Computed values

compound & symmetry & case & functional & remark & result \\
\hline
GaBAsP & R3m & +0.75% uniaxial strain along [1-100] & DFT-LDA & - & min. optical phonon freq. at Γ (imag. as negative) 100.2 cm⁻¹ \\
GaAlSb2 & R3m & -2.25% uniaxial strain along [0001], other dimensions held & DFT (PBEsol) & - & min. optical phonon freq. at Γ (imag. as negative) 40.00 cm⁻¹ \\
Hf₃P₂S₃ & P6̄2m & - & DFT (PBEsol) & - & min. optical phonon freq. at Γ (imag. as negative) 39.93 cm⁻¹ \\
In₃GaSbP₃ & R3m & (0001) biaxial strain, ε = -1.5% & DFT (PBE) & - & min. optical phonon freq. at Γ (imag. as negative) 53.13 cm⁻¹ \\
ZrTi₂VSi₄ & Pmm2 & - & DFT (PBEsol) & - & min. optical phonon freq. at Γ (imag. as negative) 93.10 cm⁻¹ \\
GaAl₃P₂As₂ & Pm & +2.4% strain along [001], no Poisson relaxation & DFT (PBEsol) & - & min. optical phonon freq. at Γ (imag. as negative) 73.46 cm⁻¹ \\
K4NaCl5 & I4/m & at 2 GPa & DFT (PBE) & - & min. optical phonon freq. at Γ (imag. as negative) 68.02 cm⁻¹; mean clamped-ion dielectric constant 2.420; long-wavelength refractive index n_∞ averaged over polarisation directions 1.556; birefringence (n_e − n_o) 0.001 \\
RbCa4AsO3 & P-6m2 & - & DFT (PBE) & - & min. optical phonon freq. at Γ (imag. as negative) -28.87 cm⁻¹; mean clamped-ion dielectric constant 4.352; long-wavelength refractive index n_∞ averaged over polarisation directions 2.086 \\
Ga₅AlSb₆ & P3m1 & - & PET-OMAD-S (machine-learned potential) & - & min. optical phonon freq. at Γ (imag. as negative) 27.99 cm⁻¹ \\
TaNbC & P3m1 & - & DFT (PBE) & - & min. optical phonon freq. at Γ (imag. as negative) 143.2 cm⁻¹ \\
Tl₃AsS₃ & R3m & applied [0001]–[112̄0] shear of +6.75% & DFT (PBEsol) & - & min. optical phonon freq. at Γ (imag. as negative) 24.45 cm⁻¹ \\
IrCuAl₄ & P4/mmm & - & MACE-MPA-0 (machine-learned potential) & - & min. optical phonon freq. at Γ (imag. as negative) 92.62 cm⁻¹ \\
Ga3AlAs4 & Pmm2 & +2% biaxial strain in the (100) plane & DFT (PBEsol) & - & min. optical phonon freq. at Γ (imag. as negative) 71.67 cm⁻¹ \\
ordered W₀.₃₇₅Mo₀.₆₂₅ & Cmm2 & - & EAM (force field) & - & min. optical phonon freq. at Γ (imag. as negative) 49.56 cm⁻¹ \\
Ti₂CoCu & P4/mmm & - & DFT (PBEsol) & - & min. optical phonon freq. at Γ (imag. as negative) 102.1 cm⁻¹ \\
AlIn3As4 & P-43m & - & r2SCAN meta-GGA & - & min. optical phonon freq. at Γ (imag. as negative) 54.27 cm⁻¹ \\
Fe5Pt2Ni3 & P4/mmm & - & PET-OMat-S (machine-learned potential) & - & min. optical phonon freq. at Γ (imag. as negative) 57.52 cm⁻¹ \\
NbAs & I4₁md & - & DFT (PBEsol) & - & min. optical phonon freq. at Γ (imag. as negative) 149.8 cm⁻¹ \\
CoRu3Si8 & Cmmm & - & MACE-MPA-0 (machine-learned potential) & doubtful: it relaxed to a cell whose proportions differ from the given one's by over 8% & min. optical phonon freq. at Γ (imag. as negative) 64.55 cm⁻¹ \\
WTiSe₄ & - & ultrathin sheet & optB88-vdW & - & min. optical phonon freq. at Γ (imag. as negative) 91.32 cm⁻¹ \\
ordered In₀.₄Ga₀.₆N & R3m & - & PET-OMat-S (machine-learned potential) & - & min. optical phonon freq. at Γ (imag. as negative) 60.46 cm⁻¹ \\
SiCO₄ & C2 & - & MACE-MPA-0+D3(BJ) (machine-learned potential) & - & min. optical phonon freq. at Γ (imag. as negative) -55.34 cm⁻¹ \\
hexagonal-diamond Ge & P63/mmc & at 1.5 GPa & Tersoff (force field) & - & min. optical phonon freq. at Γ (imag. as negative) 111.4 cm⁻¹ \\
Mg₂YCP & P4mm & - & PET-OMAD-S (machine-learned potential) & - & min. optical phonon freq. at Γ (imag. as negative) 140.0 cm⁻¹ \\